First-principles data

With optB88-vdW, we obtain for La3 Ru2 Zn9 (No. 12) a density of states within about 0.4 eV of the Fermi energy of 0.651 states/eV per atom. Calculations on Al2 C4 Nb1 Ti5 (No. 156) with HISS yield a density of states within about 0.4 eV of the Fermi energy of 0.246 states/eV per atom. Calculations on Ag3 Ba2 In4 Li1 (No. 115) with DFT-r2SCAN yield a density of states within about 0.4 eV of the Fermi energy of 0.635 states/eV per atom. Calculations on V_Ru× in Ir3 Ru1 (No. 123) (32-atom simulation cell) with DFT (LDA) yield a density of states within about 0.4 eV of the Fermi energy of 0.980 states/eV per atom. Calculations on a neutral Zr-on-Pd antisite in ZrIrPdAl (F-43m) (32-atom cell) with vdW-DF-C09 yield a density of states within about 0.4 eV of the Fermi energy of 0.607 states/eV per atom. Calculations on Pb_Sn in Fe1 Nb6 Sn2 (No. 157) (on 1 of 6 sublattice sites) with AM05 yield a density of states within about 0.4 eV of the Fermi energy of 0.818 states/eV per atom. With DFT (LDA), we obtain for V_Ru× in C2 Mn1 Ru1 Y1 (No. 119) (25-atom simulation cell) a density of states within about 0.4 eV of the Fermi energy of 0.658 states/eV per atom and a max. atomic spin moment ms of 0.002 μ_B. With v2-sregTM, we obtain for HfSnTe4 (P3m1) a density of states within about 0.4 eV of the Fermi energy of 0.309 states/eV per atom.